Computed values

With PBEsol, we obtain for ordered ThSi₀.₅Ge₀.₅Se (Immm) a density of states within about 0.4 eV of the Fermi level of 0.236 states/eV per atom and a highest zone-centre vibration of the computed cell of 292.2 cm⁻¹.

With PBEsol, we obtain for TiMn₂Mg₂ (I4/mmm) (remark: doubtful) a volume of 16 Å³/atom.

With HISS, we obtain for ZnBeB (F4̄3m) a density of states within about 0.2 eV of the Fermi level of 0.223 states/eV per atom and a mean Fermi velocity of 11.93 10⁵ m/s.

Calculations on CuRuScMg (F4̄3m) with r2SCAN yield an energy of formation of -0.2 eV/atom.